At the DFT-r2SCAN level, Zr₄RuSi₄ (zirconium ruthenium silicide) (C2/m, No. 12) shows a B_0 of 164 GPa. According to DFT-r2SCAN, AlB₄C₄Li (Cmce, No. 64) has a B_0 of 164 GPa. At the DFT-r2SCAN level, Ti2MoFe6 (P63/mmc) shows a B_0 of 157 GPa. According to DFT-r2SCAN, intermetallic Ti₂MoMn (Fm3̄m, No. 225) has a B_0 of 133 GPa. According to r2SCAN+U, NaCu₃Os₄O₁₂ (sodium copper osmium oxide) (Im3̄, No. 204) has a B_0 of 242 GPa. At the DFT-r2SCAN level, BCCeCsN₄ (P1̄, No. 2) shows a B_0 of 46 GPa. At the DFT-r2SCAN level, CoNi₃Si₂ (cobalt nickel silicide) (P2₁/m, No. 11) shows a B_0 of 224 GPa. At the DFT-r2SCAN level, Li6Ni2CuN3 (R-3) shows a B_0 of 82 GPa. At the DFT-r2SCAN level, CrNb₁₄N₁₅ (chromium niobium nitride) (P6̄2m, No. 189) shows a B_0 of 296 GPa. According to r2SCAN+U, manganese hexafluorotitanate (MnTiF₆) (R3̄, No. 148) has a B_0 of 13 GPa. At the DFT-PBEsol level, Ti₂WMn₂C₂ (titanium tungsten manganese carbide) (I4/mmm, No. 139) shows a B_0 of 243 GPa. At the DFT-r2SCAN level, BeB2CN4 (I-42m) shows a B_0 of 364 GPa. At the DFT-r2SCAN level, FePd2Se2 (Ibam) shows a B_0 of 94 GPa. According to DFT-r2SCAN, Nb₅MoBiSb (niobium molybdenum bismuth antimonide) (Pmm2, No. 25) has a B_0 of 183 GPa. At the r2SCAN+D4 level, gallium germanium telluride (GaGeTe) (R3̄m, No. 166) shows a B_0 of 31 GPa. According to DFT-r2SCAN, V₃AlN (vanadium aluminum nitride) (Cmcm, No. 63) has a B_0 of 173 GPa.